We ran HSE06 on r²SCAN geometries on an additional iridium atom in the amorphous MgSiO3 matrix (q = +2, midgap Fermi level, mean over the most stable site in each supercell) (remark: not checked against measurements; a learned potential made the glass) and found that its solution energy (against a free Ir atom) is -2.04 eV. We ran r²SCAN on r²SCAN+rVV10 geometries on one N2 molecule in a-HfAl2O5 (lowest-energy solute site in one amorphous cell, centred 0.73 Å from the nearest atom of the solute-free host, minimum solute–host separation r(N–Hf) = 2.30 Å) (remark: not checked against measurements; a learned potential made the glass; bonds of the glass change; for the intact gas, which may also react with the glass; counted from a lower form of the glass) and found that its solution energy (from the free gas, negative if bound) is 2.13 eV. When Al on Hf's site near the interface of monoclinic HfO2(001) on amorphous SiO2 (0.6 Å into the monoclinic HfO2 from interface 2, at a site bonded to 7 O, Fermi level at the VBM of monoclinic HfO2, against fcc Al and hcp Hf) is calculated with r2SCAN meta-GGA (remark: one site in one model; not checked against measurements), the formation energy (charge 0) is 4.55 eV and the formation energy (charge -1) is 5.02 eV. We ran HSE06 on r²SCAN geometries on an O atom (neighbours Ga at 1.87 Å (which has 4 O), Zn at 1.96 Å (4 O), Zn at 2.03 Å (4 O), Zn at 2.12 Å (4 O); 2.69 Å from the defect) at an O vacancy (charge +2; the missing O was bonded to 1 Ga and 2 Zn; nearest metals Zn at 2.3 Å, Zn at 2.6 Å, Ga at 2.9 Å, Zn at 3.1 Å and Zn at 3.1 Å) in amorphous Ga-Zn-O with Ga:Zn = 1:2 (remark: such values missed their lab check; a learned potential made the glass) and found that its quadrupole coupling C_Q of ¹⁷O is 2.76 MHz and its field-gradient asymmetry η is 0.83. When a Cl adatom on Os(0001) is calculated with r²SCAN+rVV10, the distance to the nearest Os atom (at the easiest hop's saddle) is 2.46 Å, the height above the clean surface's outermost atom (at the easiest hop's saddle) is 2.07 Å, the Bader charge (at the easiest hop's saddle) is -0.45 e and the magnitude of its Hirshfeld spin moment (at the easiest hop's saddle) is 0.00 μB. When the aqueous equilibrium [Mo(OH)4(H2O)2] + C2H2O4 ⇌ [Mo(C2O4)(OH)2(H2O)2] + 2 H2O (ligand, in any protonation state: oxalate) is calculated with ωB97M-V/C-PCM//B3LYP-D4 with no outer waters (remark: not checked against measurements, and ωB97M-V/SMD's mean absolute error on binding constants is 9.3 log units), the log10 of the equilibrium constant at 25 °C is 12.7. We ran B3LYP-D4/C-PCM on the first intermediate in the aqueous oxidation of the Zn-Te bond of Zn(OH)(H2O)2-TeH (a cluster model of ZnTe) by Br2 (3 further explicit waters, etchant at 1 mol/L, multistep oxidation; at this point: with the bond whole and no new group other than water on the metal) and found that its Zn-Te distance (bond to the leaving group) is 2.685 Å. When dissolved Ti in Ru2Al3 [I4/mmm] (rich limits set by the pure elements or spontaneous vacancies, ignoring other compounds) is calculated with optB86b-vdW on r²SCAN geometries (remark: the same calculation in r2SCAN missed its lab check; this route is in doubt), the equilibrium activation energy of diffusion by Ru vacancies, from its most stable site (Ru-rich) is 7.85 eV, the equilibrium activation energy of diffusion by Al vacancies, from its most stable site (Ru-rich) is 2.78 eV, the equilibrium activation energy of diffusion by Ru vacancies, from its most stable site (Al-rich) is 3.67 eV and the equilibrium activation energy of diffusion by Al vacancies, from its most stable site (Al-rich) is 4.18 eV. When Ni segregated at the Σ3 (112)[1-10] symmetric tilt grain boundary in fcc Al (one solute per 0.78 nm² of boundary area) is calculated with GGA-PBEsol (remark: only its sign in r2SCAN was checked against measurements; may depend on the cell's size), the Rice-Wang change in the work of separation per solute atom (negative if embrittling) (solute at its most stable site on either fracture surface) is 0.60 eV. We ran RPBE on rescaled r²SCAN geometries on a free-standing 0.68 nm thick (11-20) film of Ru [P63/mmc] (5 atomic layers, with 5 H atoms/nm² adsorbed in an ordered layer on the top face) (remark: not checked against measurements) and found that its adsorption energy per H atom (against ½ H2, negative if bound, without zero-point energy) is -0.37 eV. When the etch step (*Ge)(*GeH)GeBr2 + Br(g) → (*Ge)GeBr3 + *GeH• (Br• breaking the Ge-Ge chain bond; once the site has reacted with 1 HBr) on Ge(110) with one H bonded to every outermost Ge atom (periodic surface cell, 1.36 nm² in area) is calculated with HSE06-D3(BJ)//r²SCAN+rVV10 (remark: not checked against measurements; other bonds change too; without the halogen atom's spin-orbit coupling), the reaction energy (from the separated reactants to the product) is -1.43 eV. When a surface Si atom (bonded to 3 N, and to Ru of the adsorbate; 0.2 Å below the adsorbate-free surface's top heavy atom) beside intact adsorbed RuCp2 on bare β-Si3N4(0001) (coverage 0.67 per nm²) is calculated with PBEsol ΔSCF on r²SCAN+rVV10 geometries (remark: its lab check passed, but had no case like this; the surface is metastable, as it has a lower form; partly dissociated, with a bond stretched by over 18%), the core-level Si 2p3/2 binding energy (from the vacuum level of the adsorbate-free surface, calibrated to one measured line) is 106.36 eV and the core-level Si 2p3/2 binding-energy shift (relative to the substrate's own line) is -0.36 eV. We ran DD-PBE0 on HSE06 geometries on Hf on the Al site complexed with an Al vacancy defect (Hf(Al)–v(Al)) in α-Al2O3 (charge -3, spin 1/2, about C1 symmetry, nucleus: Al with 6 O at 1.81 to 2.00 Å, 3.42 Å from the atom with the most spin) (remark: the sign means little, as η is near 1) and found that its quadrupole coupling eQVzz/h of ²⁷Al is 3.41 MHz. When Ge on the Ga site complexed with the F interstitial (Ge(Ga)–F(i)) in wurtzite GaN (charge +1, spin 1/2, about C1 symmetry, nucleus: Ga with 4 N at 1.94 to 1.96 Å, 1.95 Å from the atom with the most spin) is calculated with r²SCAN on HSE06 geometries (remark: this charge is never the stable one), the quadrupole coupling eQVzz/h of ⁶⁹Ga is 16.9 MHz and the net spin on the atom (in its Voronoi cell) is -0.008 electrons. We ran r²SCAN+rVV10//rev-vdW-DF2 on NH(ads) → H(ads) + N(ads) on Si-terminated HfSi(210) in the b < c < a axis setting (remark: the same calculation in rev-vdW-DF2 missed its lab check) and found that its activation barrier from the adsorbed reactant is 1.79 eV. When SiMe3(NMe2) adsorbed on fluorinated bixbyite In2O3(111), with 10.1 F per nm² (0.56 intact molecules per nm²) is calculated with rev-vdW-DF2//r²SCAN+rVV10 (remark: not checked against measurements; one of several forms of this termination), the adsorption energy (negative if bound) is -1.25 eV. When the activated complex through which MoH3Cl and SiH4 exchange ligands in the gas phase to form MoH4 and SiH3Cl (reaction in the triplet state) is calculated with ωB97X-D3(BJ), the magnitude of the imaginary frequency is 265 cm-1, the Mo-Si distance (additional bond between the two reactants) is 2.54 Å, the Mo-Si Mayer bond order (additional bond between the two reactants) is 0.50, the Mo-H distance (additional bond between the two reactants) is 2.18 Å, the Mo-H Mayer bond order (additional bond between the two reactants) is 0.16 and the total Hirshfeld charge on the first reactant's atoms is -0.09 e. We ran harmonic transition-state theory on rev-vdW-DF2 on the reaction acac* → CH3CCHC(CH3)O* + O* on Al/Cu-terminated θ-CuAl2(101) (acac: acetylacetonate) (remark: this method missed its lab check on barriers) and found that its log10 of the forward rate constant in s⁻¹ (200 °C) is 7.7, its log10 of the forward rate constant in s⁻¹ (300 °C) is 8.3 and its log10 of the forward rate constant in s⁻¹ (400 °C) is 8.8. We ran r²SCAN+rVV10 with HSE06 band edges on Gd on the Bi site (Gd(Bi)) in rhombohedral Bi2Te3 [R-3m, no. 166] (at the chemical-potential limit giving the lowest formation energy, Δμ(Gd) = -3.52 eV, Δμ(Bi) = 0 eV (elemental references)) (remark: the guest's 4f shell is frozen; not checked against measurements) and found that its formation energy with Fermi level at valence band top (charge +2) is 1.13 eV, its formation energy with Fermi level at valence band top (charge 0) is 0.23 eV and its formation energy with Fermi level in mid gap is 0.23 eV. When Si2Cl6 adsorbed on Si-terminated NbSi2(10-12) precovered with 5.2 I per nm² (1.53 nm² cell) is calculated with rev-vdW-DF2 (remark: this method missed its lab check on clean surfaces), the adsorption energy (negative if bound) is -0.58 eV and the change in adsorption energy from the clean surface (positive if weaker) is -0.06 eV. When Ca on the Sn site (Ca(Sn)) in cassiterite (SnO2) (ground-state configuration in each charge state) is calculated with HSEsol (remark: the supercell may bias an open shell's anisotropy; not checked against measurements), the lowest principal value of the elastic dipole (positive if it expands the crystal) (charge 0) is 11.2 eV, the middle principal value of the elastic dipole (positive if it expands the crystal) (charge 0) is 17.5 eV and the highest principal value of the elastic dipole (positive if it expands the crystal) (charge 0) is 21.4 eV. We ran LAK on r²SCAN geometries on fluorine-doped c-SrTiO3 (Pm-3m) (F on 4.17% of O sites, 2.1×10²¹ F atoms per cm³) (periodic neutral impurities, r2SCAN lattice of the undoped host, spin-orbit coupling neglected) (remark: not checked against measurements; forms that distort the whole host were lower) and found that its band velocity relative to the undoped band's (corrected for the array's band folding, at the Fermi surface) is 0.91, its spectral weight kept by the unfolded band (at the Fermi surface) is 97 %, its share of the band on F (at the Fermi surface) is 0.1 % and its share of the band on the replaced atom before doping (at the Fermi surface) is 0.1 %. We ran ωB97M-V/SMD//B3LYP-D4 with 12 explicit outer waters on [Bi(C2H6NO)(C2H8NO)(H2O)4]3+ in water (pentagonal bipyramidal, singlet, ligand bound by 1 alcohol O, 1 alcohol OH and 1 amine N, protonated at amine N and coordinated alcohol O; ligand, in any protonation state: ethanolamine) and found that its total intrinsic atomic orbital charge on the outer waters is 0.45 e. When C on O's site next to Mg on Hf's site in HfO2 [Pca21] (charge +1, spin 1/2, on the O site with 3 Hf at a mean 2.10 Å, about C1 symmetry, nucleus: Mg with 6 O at 1.96 to 2.34 Å and 1 C at 2.22 Å, part of the defect, 2.22 Å from the atom with the most spin) is calculated with PBEsol on HSE06 geometries (remark: the electron may be partly the host's own; the isotropic part lacks core polarization), the isotropic ²⁵Mg hyperfine coupling a is -0.44 MHz and the axial ²⁵Mg hyperfine coupling b (A∥ = a + 2b) is -0.62 MHz. When an ordered monolayer of the phosphonic acid C12H27O3P (R-PO(OH)2 → RPO3H* + H*, R = dodecyl, H* on a surface anion) on bare tetragonal SrTiO3(001), TiO2-ended (Γ = 4.95 molecules nm⁻², 3/cell) is calculated with rev-vdW-DF2 (remark: this kind of calculation missed its lab check; such changes were mostly too negative; a proton has passed between the heads, so the equation gives their average form), the change in work function on coating (the step in the vacuum level, with no band bending) is -0.77 eV. We ran LAK on r²SCAN geometries on an O atom (bonded to 2 Ga and 1 Zn; 3.42 Å from the defect) at an O vacancy (charge 0; the missing O was bonded to 2 Ga and 1 Zn; nearest metals Ga at 1.5 Å, Ga at 1.7 Å, Zn at 2.6 Å, Zn at 3.2 Å and Ga at 3.6 Å) in amorphous Ga-Zn-O with Ga:Zn = 2:1 (remark: such values missed their lab check; a learned potential made the glass) and found that its quadrupole coupling C_Q of ¹⁷O is 4.92 MHz. We ran LC-ωPBE-D3(BJ)/SMD//B3LYP-D4 on the aqueous oxidation of the Si-B bond of SiH2(OH)-BH3⁻ (a cluster model of boron-doped silicon) by H2O2 with HF (one-step oxidation mechanism, with 3 additional explicit waters, etchant as a preformed complex at 1 M) (remark: this method missed its lab check; another of the molecules may react from a side branch more easily; B3LYP-D4 and ωB97M-V disagree, so the saddle may be misplaced) and found that its Gibbs energy barrier at 25 °C (largest rise from the reactants or any minimum reached first) is 160.5 kJ/mol and its log10 of the Eyring rate per bond in s⁻¹ (25 °C, 1 mol/L of preassociated etchant) is -15.3. When the N2H4* → 2 NH2* step on Mo(321) bearing an adlayer of 12.6 NH/nm² (slab area 1.11 × 10⁻¹⁴ cm² per cell) is calculated with harmonic transition-state theory on r²SCAN+rVV10//rev-vdW-DF2 (remark: the same calculation in rev-vdW-DF2 missed its lab check on clean surfaces' barriers; the barrier may be too high, as the path starts above the reactants' lowest state), the log10 of the forward rate constant in s⁻¹ (200 °C) is 6.8, the log10 of the forward rate constant in s⁻¹ (300 °C) is 7.8, the log10 of the forward rate constant in s⁻¹ (400 °C) is 8.5 and the log10 of the backward rate constant in s⁻¹ (300 °C, per site at unit coverages) is -29.5. We ran LC-ωPBE-D3(BJ)/SMD//B3LYP-D4 with no outer waters on the aqueous conversion of [WO3(C2H4O2)(H2O)]²⁻ (distorted octahedral, singlet, ligand bound by 2 alcohol O) to [WO3(C2H4O2)]²⁻ (trigonal bipyramidal, singlet, ligand bound by 2 alcohol O) (balanced by liquid water; ligand, in any protonation state: ethylene glycol) (remark: not checked against measurements) and found that its standard Gibbs energy change at 25 °C is -16.5 kJ/mol. When hydrolytic cleavage of the silicon–oxygen bond of the SiO2 model compound Si(OH)3-OSiH3 facilitated by aqueous H3PO4 (plus 3 explicit H2O, etchant conc. 1 M, proceeding associatively) is calculated with ωB97M-V/SMD//B3LYP-D4 (remark: this method missed its lab check), the Gibbs energy of the third intermediate relative to the separated reactants (adduct, 25 °C) is 69.1 kJ/mol. We ran HSE06 on r²SCAN geometries on an O atom (bonded to 4 In; 3.64 Å from the defect) at an O vacancy (charge +2; the missing O was bonded to 2 In and 2 Zn; nearest metals In at 2.0 Å, In at 2.2 Å, Zn at 2.6 Å, Zn at 2.9 Å and Zn at 3.1 Å) in amorphous mixed oxide of indium, gallium and zinc in the atomic proportions 3:1:1 (remark: such values missed their lab check; a learned potential made the glass; includes a lasting rearrangement of the glass) and found that its quadrupole coupling C_Q of ¹⁷O is -2.94 MHz. When the transition state of the gas-phase protolysis BH2Br + H2 → BH3 + HBr (singlet path) is calculated with ωB97X-D3(BJ), the B-Br distance (breaking bond) is 2.33 Å, the B-Br Mayer bond order (breaking bond) is 0.57, the H-H distance (breaking bond) is 1.22 Å, the H-H Mayer bond order (breaking bond) is 0.20, the B-H distance (forming bond) is 1.25 Å and the B-H Mayer bond order (forming bond) is 0.71.